Zr2WReS8 in Pmm2, orthorhombic (+4.5% shear strain between [100] and [001]) was studied in hybrid DFT (HSE06), where its density of states N(E) averaged over approximately EF ± 0.4 eV equals 0.177 states/eV per atom. Within BEEF-vdW, Zr2TiCo2Si3 in Cmc21 is found to have a density of states N(E) averaged over approximately EF ± 0.4 eV of 0.798 states/eV per atom. HfCoPdIn in P4/nmm, tetragonal was studied in DFT-PBEsol (remark: doubtful), where its density of states N(E) averaged over approximately EF ± 0.4 eV equals 0.603 states/eV per atom, its spin polarization near the Fermi level equals 1.15 % and its maximum local spin moment equals 0.720 Bohr magnetons. Mg3CoO6 in R-3, rhombohedral (on the lattice of Mg3IrO6) was studied in DFT-PBEsol (remark: doubtful: the cells may be in different spin or electronic states, so their differences needn't come from the stated change), where its density of states N(E) averaged over approximately EF ± 0.4 eV equals 0.649 states/eV per atom. Within DFT-PBEsol, ScRhCoSi2 in C2, monoclinic (+1% uniaxial strain along [100]) is found to have a density of states N(E) averaged over approximately EF ± 0.4 eV of 0.522 states/eV per atom, a strain energy per atom of 1.154 meV/atom and a σ (uniaxial, tension positive) of 2.539 GPa. Within LDA+SOC, Ge8SiC7 in P3m1 (at 0.5 GPa) is found to have a density of states N(E) averaged over approximately EF ± 0.4 eV of 0.244 states/eV per atom. In5GaP2As4 in P4mm, tetragonal (at 3 GPa) was studied in DFT-PBEsol, where its density of states N(E) averaged over approximately EF ± 0.4 eV equals 0.462 states/eV per atom. D022 CrNi3 was studied in DFT (LDA), where its density of states N(E) averaged over approximately EF ± 0.4 eV equals 1.158 states/eV per atom, its maximum local spin moment equals 0.760 Bohr magnetons, its E_MCA (positive: easy axis, negative: easy plane) equals -0.019 meV/atom, its MAE per unit volume (positive for easy-axis anisotropy) equals -0.292 MJ/m³ and its orbital moment of the most magnetic element equals 0.006 Bohr magnetons. Within rev-vdW-DF2, HfVSn2S8 in P3m1, trigonal (+0.5% biaxial strain in the (0001) plane) is found to have a density of states N(E) averaged over approximately EF ± 0.4 eV of 0.259 states/eV per atom, a spin polarization near the Fermi level of 76.78 %, a maximum local spin moment of 1.187 Bohr magnetons, a strain energy per atom of 0.495 meV/atom and a ⟨σ∥⟩ (tension positive) of 0.711 GPa. Within WC, Sc2Hf3Fe in P6_3/mmc, hexagonal is found to have a density of states N(E) averaged over approximately EF ± 0.4 eV of 1.456 states/eV per atom. Within DFT-PBEsol, FeCo9Pd2 in P3m1, trigonal is found to have a density of states N(E) averaged over approximately EF ± 0.4 eV of 0.994 states/eV per atom, a spin polarization near the Fermi level of -51.06 %, a GH of 82.94 GPa, a VRH Young's modulus of 221.9 GPa, a single-crystal elastic constant C11 of 373.0 GPa and a single-crystal elastic constant C12 of 186.4 GPa. Within optB88-vdW, GaAs5 in Cc, monoclinic (at 6 GPa) is found to have a density of states N(E) averaged over approximately EF ± 0.4 eV of 0.320 states/eV per atom. Within DFT-PBEsol, Nb2ZrGeO8 in I-42m is found to have a density of states N(E) averaged over approximately EF ± 0.4 eV of 0.476 states/eV per atom. Pt4S3Se3Te2 in Cm, monoclinic (+5.4% shear strain between [100] and [010]) was studied in rev-vdW-DF2, where its density of states N(E) averaged over approximately EF ± 0.4 eV equals 0.363 states/eV per atom, its strain energy per atom equals 9.236 meV/atom and its tangential stress equals 2.615 GPa. Zr4NiGa in P4/mcc (at 3 GPa) was studied in WC, where its density of states N(E) averaged over approximately EF ± 0.4 eV equals 1.236 states/eV per atom. Within DFT (LDA), La4AsTe7 in P-4m2 is found to have a density of states N(E) averaged over approximately EF ± 0.4 eV of 0.203 states/eV per atom.